Calculated properties

We ran r2SCAN+D3(BJ) on Al2S3 [C2/m] (-3% biaxial strain in the (001) plane) and found that its E(ε) − E(0) is 17.31 meV per atom and its mean in-plane normal stress in the tension-positive convention is -4.343 GPa.